First-principles data

Li4AgInSn2 intermetallic (No. 166), silver-site mercury, 1 out of 4 | DFT (PBEsol) | density of states within about 0.4 eV of the Fermi level: 0.278 states/eV per atom
O3-NaTiO2 (R-3m), Zr substituting for Ti, 1 in 7 | DFT-LDA | density of states within about 0.4 eV of the Fermi level: 0.406 states/eV per atom
scandium tantalum carbide ScTaC2 (No. 166), tantalum-site tungsten, 1 out of 7 | r2SCAN meta-GGA | density of states within about 0.4 eV of the Fermi level: 0.148 states/eV per atom
tantalum germanide Ta5Ge3 (No. 69), neutral germanium vacancy (9-fold site), cell size N_atoms = 32 | WC (remark: doubtful: the average over energy may be far from the value at the Fermi level itself, and can even change the other way) | density of states within about 0.4 eV of the Fermi level: 0.370 states/eV per atom